Al₈SbAs₇ (F4̄3m, #216), Au incorporated on the Al sublattice (AuAl), ordered alloy, 16e site, 3 As + 1 Sb neighbours at a mean 2.49 Å / r²SCAN / Bader charge of the Au atom in charge state 0 -0.31 e / Bader charge of the Au atom in charge state -1 -0.35 e / Bader charge of the Au atom in charge state -2 -0.38 e
Mg3CdTe4 (P-43m), interstitial B, an ordered alloy / r2SCAN+rVV10 with HSE06 band edges (remark: a lower state may be missing) / ZPL energy for hole capture by the 0 charge state 1.66 eV / Franck-Condon shift d_FC for capture of a hole by a center of charge 0 0.80 eV / free-to-bound emission linewidth at room temperature (hole capture in charge state 0) 0.50 eV
α-cristobalite SiO₂(101) surface with 4.9 single silanol groups per nm², O atom (in CH3O3S; bonded to S; accepting 2 H bonds from O) of the adsorbed product of the step OH* + MeSO3H → O3SMe* + H2O, at a coverage of 0.61/nm² / PBEsol ΔSCF on r2SCAN+rVV10 geometries (remark: not checked against measurements; the product may have lower forms) / O 1s core-electron binding energy (CEBE) shift referenced to O attached to S in an isolated CH3SO3H molecule -0.10 eV
Si0.5Ge0.5(100), with OH on each dimer's Si and H on its Ge, on alternate sides of the row, etch step (*GeH)(*Si)2Si(OH) + HF(g) + H2O(g) → (*Si)2SiF(OH) + *GeH2 + H2O(g) (HF breaking the Si-Ge dimer bond, with H2O as the proton's relay), at the Si that starts bonded to O at 1.66, Si at 2.35, Si at 2.36 and Ge at 2.47 Å, whose 2.47 Å bond breaks, 1.22 nm² cell / RPBE//r2SCAN+rVV10 (remark: not checked against measurements; one random arrangement of the alloy) / co-adsorption energy of the two reactant molecules (negative if bound) -0.57 eV / relative energy of the separated products (separated reactants = 0) -0.91 eV / reaction energy from separated reactants to adsorbed products -0.95 eV / desorption energy of the gas-phase product 0.04 eV
4H-SiC, complex of Mg incorporated on the Si sublattice and vanadium incorporated on the Si sublattice, 4H polytype, charge +1, Cs symmetry, local vibrational mode: the highest of 4, mostly of atoms other than the defect's Mg, in a phonon gap / r²SCAN / kinetic energy distribution (KED) fraction for one carbon atom 2.09 Å from the defect's magnesium 0.32 / kinetic energy distribution (KED) fraction for one carbon atom 2.11 Å from the defect's magnesium 0.28 / fraction of the mode's kinetic energy localized on the defect's Mg atom 0.07 / fractional contribution to the mode kinetic energy from a C atom in the neighbourhood of the defect 0.03
amorphous HfO₂ on an amorphous SiO₂ substrate, Hf atom (bonded to 6 O at 1.92 to 2.58 Å; 2.2 Å from the defect's centre; 4.7 Å into the amorphous HfO2 from the other interface) at an O vacancy (charge +2; 5.5 Å into the amorphous HfO2 from the interface) in a stack / PBEsol ΔSCF on HSE06 geometries (remark: atoms' shifts narrowly missed their lab check; one small model of the interface; the frozen core made Hf's shifts 21% too large in test molecules) / Hf 4f core-level shift with respect to the mean binding energy in the interior of a-HfO₂ without the defect 0.21 eV / hafnium 4f chemical shift excluding final-state screening, referred to the average photoemission line inside the amorphous HfO₂ film without the defect 0.21 eV / total minus initial-state Hf 4f BE shift, both measured from the mean line inside the amorphous HfO₂ with the defect absent 0.00 eV
perovskite BaTiO3 with 4 Y for Ba and 4 Al for Ti in 8 formula units, one quasi-random cell, stress-free / DFT-LDA (remark: not checked against measurements) / E_form from 0.5 perovskite-type BaTiO₃ and 0.5 perovskite-type YAlO₃ 424.1 meV per formula unit
the reaction Si2Cl6* → 2 SiCl3* on Si-terminated NbSi2(10-12) precovered with 3.9 Si per nm², 1.53 nm² cell / harmonic transition-state theory on rev-vdW-DF2 (remark: this method missed its lab check on clean surfaces' barriers; the surface itself rearranges; the search may have missed a lower arrangement of the layer; DFT didn't follow the whole path) / log₁₀(k_−1/s⁻¹), reverse step, per site with θ = 1 for each reacting adsorbate, T = 300 °C -5.1
initially bare NiSi(010), in the setting Pnma, whose b is the shortest axis, after adsorbing 3.5 N per nm², removal of one surface atom as Ni(g), 1.13 nm² cell / r2SCAN+rVV10 (remark: not checked against measurements; a rebuilt layer, which a real surface needn't reach; an upper bound; the starting surface has a lower form) / lowest removal energy found among the sites, with any ligands supplied by the surface 6.32 eV
AlN, Be–Ti complex (BeAl–TiAl), charge -1, spin 1/2, about Cs symmetry, nucleus: Al with 4 N at 1.85 to 1.90 Å, 3.22 Å from the atom with the most spin, mean of 2 alike / r2SCAN on HSE06 geometries (remark: the sign means little, as η is near 1) / ²⁷Al C_Q -2.25 MHz
unmodified NiAl (110) surface, ordered monolayer of the carboxylic acid C12H24O2 (R-COOH → RCOO* + ½ H2, R = undecyl), Γ = 3.46 molecules nm⁻², 2/cell / r2SCAN+rVV10 on rev-vdW-DF2 geometries (remark: this kind of calculation missed its lab check; such changes were mostly too negative) / work function difference (coated minus uncoated) -1.73 eV
initially clean Al(110) surface with O at a coverage of 1.1 × 10¹⁴ cm⁻², recoil ejection of Al from the surface, Al kicked along the outward surface normal with 5.551 eV, bonded by 6 Al-Al and 1 Al-O bonds, 0.43 Å beneath the topmost atom, 0.90 nm² supercell, T = 0 K, single trajectory / r2SCAN molecular dynamics / Al rise (t = 8.53 fs) 0.53 Å / Al rise (t = 17.57 fs) 1.07 Å / Al rise (t = 25.48 fs) 1.52 Å / Al rise (t = 35.68 fs) 2.05 Å / Al rise (t = 47.13 fs) 2.58 Å / Al rise (t = 58.12 fs) 3.01 Å